ordered GaSe₀.₇₅S₀.₂₅ (space group Pmn2₁), neutral S vacancy, 32-atom cell by HSE06+D3(BJ) => calculated largest energy gap near the Fermi level 0.827 eV, calculated energy of the lowest unoccupied state relative to the highest occupied state 0.827 eV
CsCaMnCl6 (space group C2), neutral Cl interstitial, 27-atom cell by r²SCAN => calculated largest energy gap near the Fermi level 0.607 eV, calculated energy of the lowest unoccupied state relative to the highest occupied state 0.489 eV
Ca6 O1 Si2 (space group P2₁/c), Sr substitutional on Ca (site 1 of 3), 1 in 24 by GW (G₀W₀@PBEsol) => calculated largest energy gap near the Fermi level 0.804 eV, calculated energy of the lowest unoccupied state relative to the highest occupied state 0.804 eV
Ag1 Ba1 Sb1 (space group P6₃/mmc), Cd substitutional on Ag, 1 in 8 by HSE06 => calculated largest energy gap near the Fermi level 0.331 eV, calculated energy of the lowest unoccupied state relative to the highest occupied state 0.000 eV